Computed values

RPBE run on IrAl (Pm-3m), Al on Ir's site paired with one Ir vacancy (remark: not checked against measurements; pairs of vacancies form at almost no cost in this crystal) finished: pair binding energy (> 0 is attractive) for Ir vacancy and Al on Ir's site = 0.13 eV
rev-vdW-DF2 run on chd adsorbed on Ru(0001) precovered with 9.8 O per nm², 1.02 nm² cell, chd: 1,3-cyclohexadiene (remark: the layer rearranges into a higher form than its reference, and a lower one may exist) finished: net Bader charge of the adsorbate = 0.00 e, work function change upon adsorption, ΔΦ = -1.00 eV, highest-frequency harmonic mode of the adsorbate = 3053 cm⁻¹
HSE06 hybrid DFT run on defect complex of an oxygen vacancy and an added nitrogen atom near the a-Al2O3/a-In3GaZn2O8 heterointerface, at a depth of 6.7 Å in amorphous In3GaZn2O8 from interface 2 (remark: one site in one model; the glass itself may hold the carrier; includes a wider rearrangement of the stack; this method missed its lab check) finished: ε(+1/-1) − E_VBM, a-In3GaZn2O8 = 1.98 eV
DFT (PBEsol) run on Sr2Rh5B4 (Fmmm), r2SCAN-relaxed structure, a < b < c finished: average Fermi velocity = 4.09 ×10⁵ m/s
PBEsol on r2SCAN geometries run on Ta2C (P-3m1), Co_i migration (remark: not checked against measurements) finished: migration barrier within the (001) plane = 2.57 eV, upper bound on the barrier to 3D long-range migration, E_m = 3.66 eV, E_sol of Co at the highest saddle point (μ_Co = E_bulk) = 6.26 eV
transition-state theory on rev-vdW-DF2//r2SCAN+rVV10 (no better than guessing on published processes) run on pristine p(2×2) Si(100) with tilted dimers versus an amorphous SiO2 surface with a coverage of 4.1 OH per nm², initial uptake of (tert-butyl)phosphine with no inhibitor, P_prec = 10 Pa (remark: this method missed its lab check on sticking probabilities; first steps on ideal surfaces, not a film's selectivity; one patch of a glass that a learned potential made; the limits are for a further step that takes 1 s or no time; the slab has a lower form; this approach missed its lab check on selectivity; uptake on SiO2 may be too low; uptake on bare Si may be too low) finished: lower limit of the log10 uptake rate ratio (bare Si/SiO2) at 400 °C = 14.7, lower limit of the log10 uptake rate ratio (bare Si/SiO2) at 500 °C = 12.5, lower limit of the log10 uptake rate ratio (bare Si/SiO2) at 600 °C = 11.2, upper limit at 400 °C of log10(uptake rate on bare Si / uptake rate on SiO2) = 19.7, upper limit at 500 °C of log10(uptake rate on bare Si / uptake rate on SiO2) = 17.8, upper limit at 600 °C of log10(uptake rate on bare Si / uptake rate on SiO2) = 16.3
r2SCAN-D4//ωB97X-D3(BJ) run on gaseous AlH(NCO), name: hydrido(isocyanato)aluminium (remark: not checked against measurements) finished: vertical ionization potential = 8.25 eV, ionization energy (adiabatic) = 7.45 eV, vertical electron affinity = 1.03 eV, EA_adiab = 1.42 eV, first VDE of the corresponding monoanion = 1.78 eV
r2SCAN+rVV10 run on Si28B24N54C8H10 model of amorphous SiBCN with 8 at.% hydrogen, reaction B-N + NH3 → B-NH2 + H-N of one molecule with one B-N bond, one 1.51 Å bond screened for low product energy, nearest neighbours 3 N for the attacked B and 1 B plus 2 Si for the leaving N, whose remaining bonds lie 96° and 105° from this one (remark: this method missed its lab check on reaction energies; the glass is a bond-switching model; this glass's gap and easiest reactions may be those of defects) finished: reaction energy relative to the gas-phase molecule and the pristine glass (negative = exothermic) = -2.26 eV
B3LYP-D4/C-PCM run on the transition state in the aqueous cleavage of the Ge-Si bond of GeH(GeH3)2-SiH3 (a cluster model of SiGe) by HF, 3 further explicit waters, etchant at 1 mol/L, direct path with no adduct; at this point: Ge-F forms, Ge-Si breaks and H transfer finished: interatomic distance r(Ge-Si) for the bond to the departing group = 2.672 Å, modulus of the imaginary frequency ω_i = 1069 cm⁻¹, incipient Ge–F bond length = 2.915 Å, angle between the incoming and leaving groups at the reaction center = 63 degrees
ωB97M-V//ωB97X-D3(BJ) run on pre-reactive complex for the oxidative addition reaction RhCl(CO)2 + NH3 → RhH(NH2)Cl(CO)2 in the gas phase, S = 0 (remark: not checked against measurements) finished: relative enthalpy ΔH at 298 K (isolated reactants taken as zero) = -152.6 kJ/mol
r2SCAN+rVV10 run on H-terminated diamond(111) (one H per surface C atom), band of the C-H stretch of CH bonded to three C (4 modes per cell) at the reacting site after the step C-H* + MoO2Cl2 → C-MoO2Cl* + HCl, slab model with a cell area of 0.9 nm² (remark: not checked against measurements; the product may have lower forms) finished: absolute IR intensity A per cell (E-field perpendicular to the surface) = 7.5 km/mol
r2SCAN meta-GGA run on Ga-site Sn with added H close to the a-HfO2/a-InGa3Zn2O8 interface, at a depth of 2.6 Å in amorphous InGa3Zn2O8 from interface 1 (remark: one site in one model; includes a wider rearrangement of the stack; not checked against measurements) finished: energy gain on capture of a free H atom (positive if bound), Fermi level at the a-InGa3Zn2O8 valence band maximum = 5.17 eV, binding energy of H relative to a free H atom (positive if bound), Fermi level at midgap of amorphous InGa3Zn2O8 = 4.32 eV, energy released on binding a free H atom, with the Fermi level at the conduction-band minimum of amorphous InGa3Zn2O8 = 3.46 eV